Sn$_{2}$PtS$_{6}$ (R$\bar{3}$), 2D sheet, 1L by TASK → IP 7.1 eV
Th$_{2}$NSbO, (100)-oriented film, film thickness ~10 Å by r2SCAN meta-GGA → WF 2.9 eV
CuHfNS(11$\bar{2}$0) (R$\bar{3}$m), thickness t = 9.0 Å by DFT-LDA (remark: doubtful: it includes the strain energy of another functional's geometry) → surface energy γ 1.4 J/m²
Ag$_{2}$Sn, (100)-oriented film, approx. thickness 7 Å, Bi instead of the outermost Sn by r2SCAN meta-GGA → WF 4.3 eV
Li2SnGeS4 (Cm), Bi substituting for Sn, 1 in 4 by WC (remark: doubtful: it includes the strain energy of another functional's geometry) → substitutional energy 1.1 eV
AuCu2Zn (I4/mmm), (100) surface, 7.5 Å film by PET-MAD-S 1.6 (machine-learned potential) → surface energy γ 1.4 J/m²
ZrTa$_{2}$Al$_{4}$(101) (I4/mmm), thickness t = 4.2 Å by EAM (force field) → surface energy γ 1.2 J/m²
K$_{2}$YSbTe$_{4}$ (P2/m), neutral Y-on-Sb antisite defect, periodic cell with 32 atoms by HSE06 hybrid DFT → theoretical maximum bandgap in the neighbourhood of the Fermi energy 2.095 eV, theoretical E$_{gap}$ (HOMO-LUMO) 2.095 eV
Sb2S2Te (R3m) by PBEsol+D3(BJ)-ATM → compression modulus 52 GPa
Ru$_{5}$Pt (P$\bar{6}$2m), Cu dopant on a Ru site (next to 3 Pt and 9 Ru), site fraction 1/30 by r2SCAN meta-GGA → cell length a 4.705 Å, unit-cell edge length c 4.299 Å, doped-site bond distance d$_{avg}$, averaged over the 12 nearest neighbours 2.692 Å, ΔV/V (per-atom volumes) -0.183 %
Ta5W5Mo2 (C2/m), neutral Ta vacancy (next to 2 Mo, 6 Ta and 6 W), 36-atom cell by r2SCAN meta-GGA → maximum host-atom displacement 0.109 Å
SrNiGa$_{3}$(100) (I4mm), thickness t = 10.7 Å by DFT (PBEsol) → WF 3.8 eV
Ti$_{6}$NO (P$\bar{3}$1c) by r2SCAN+D3(BJ) → average DOS within approximately ±0.4 eV of the Fermi level 0.603 states/eV per atom
NaPbIrH$_{6}$ (F$\bar{4}$3m) by optB88-vdW → conduction-band effective mass 0.48 m_e
InAsF$_{6}$(11$\bar{2}$0) (R$\bar{3}$), thickness t = 11.4 Å by r2SCAN+SOC → theoretical band-gap energy 4.1 eV
Sr6MgAg, (100) film, about 9 Å thick ({110} on the underlying tetragonal axes), with Cd for the outermost Mg by DFT (PBEsol) → average DOS within approximately ±0.2 eV of the Fermi level 1.127 states/eV per atom